Crystal	System	Functional	Remark	Phosphorus–tin separation (3rd closest Sn atom neighbouring P or its initial position) [Å]	Stretching constant k(P–Sn) for the 3rd nearest Sn among atoms neighboring P or its starting site [eV/Å²]	Interatomic distance between P and the 4th nearest of the oxygen atoms neighboring it or its starting position [Å]	P–O bond-stretching force constant (4th closest O atom among the neighbours of P and of its original site) [eV/Å²]
rutile tin(IV) oxide	phosphorus-for-oxygen substitution (PO), charge state +5, P relaxed off-center, resembling an interstitial–vacancy pair	r2SCAN	its structure depends on the supercell's size	3.48	1.9	3.71	-0.6